DFT results

At the r2SCAN level, LaAg3Al2 (P6/mmm, No. 191) shows a CIELAB lightness L* of 80, a CIELAB a* of -2, a colour coordinate b* of 14 and a CIELAB chroma C* of 14. According to r2SCAN, YMgNi2Ga2 (P-3m1, No. 164) has a CIELAB lightness L* of 79, a CIELAB a* of 4, a colour coordinate b* of 10 and a CIELAB chroma C* of 11. At the r²SCAN+rVV10 level, Sr2MgPd4Bi3 (P-4m2, No. 115) shows a wavelength of the reflectance dip of 440 nm and a dip reflectivity R_dip of 31 %. According to r2SCAN, CsIO3 (cesium iodate) (Pmn21, No. 31) has a mean Bader charge on cesium atoms of 0.89 e, a mean Bader charge on iodine atoms of 2.63 e and a mean Bader charge on oxygen atoms of -1.17 e.